tetragonal CrPt₆Pb (space group P4/mmm, No. 123) was studied in OFR2, where its net magnetization equals 0.37 μ_B/atom.

tetragonal Li₄NpO₅ (space group I4/m, No. 87) was studied in PBEsol+SOC, where its net magnetization equals 0.08 μ_B/atom.

SrVF6 (space group R-3m) was studied in PBEsol+SOC, where its net magnetization equals 0.12 μ_B/atom.

Within DFT (r2SCAN), cubic BaSrZrMnO₆ (space group F4̄3m, No. 216) (spins up-up-down) is found to have a net magnetization of 0.10 μ_B/atom.

rhombohedral TiVMo₂O₆ (space group R3, No. 146) was studied in DFT (LDA) (remark: doubtful), where its net magnetization equals 0.10 μ_B/atom.

Within HISS, H4MnSb3NS6 (space group R3) (on the lattice of H4MnAs3NS6) is found to have a net magnetization of 0.33 μ_B/atom.

Within HSE12s, LaCuTa2O7Cl (space group P4/mmm) is found to have a net magnetization of 0.08 μ_B/atom.

Within DFT-PBEsol, orthorhombic Nd₂Co₂Al (space group Immm, No. 71) (at 10 GPa) is found to have a net magnetization of 1.16 μ_B/atom.